Task: estimate the DFT-r2SCAN result for the recoil ejection of Zn from the surface of bare zinc-blende ZnS(110) (Zn atom 0.56 Å below the topmost atom, with 3 Zn-S bonds to the surface, recoil along the outward surface normal, 1.22 nm² cell, 0 K).
Answer: mean length of its Zn–S bonds with the surface prior to the kick 2.26 Å, q_Bader of the kicked Zn (before the kick) 0.90 e and mean Bader charge on the bonded S neighbors before the kick -0.90 e